{"formula": "PdSe2", "sg": "Pa-3", "case": "(001) surface, 9.4 Å film", "xc": "DFT-LDA", "remark": "doubtful: it includes the strain energy of another functional's geometry", "surface energy [J/m2]": 0.50}
{"formula": "willemite-II N₄Si₃", "case": "substitutional Ga impurity at the Si site, 16.7% Ga", "xc": "DFT (PBE)", "lattice constant a [Å]": 6.587, "mean distance from the doped site to its 4 nearest neighbours [Å]": 1.892, "change in volume per atom [%]": 4.618}
{"formula": "CClGa", "sg": "P-3m1, No. 164", "case": "neutral H interstitial defect, 24-atom cell", "xc": "rev-vdW-DF2", "largest shift of a host atom [Å]": 0.592}
{"formula": "Mg₃S₄Zn(11-20)", "sg": "R-3m, No. 166", "case": "5.5 Å film", "xc": "DFT (PBEsol)", "theoretical band gap [eV]": 0.36}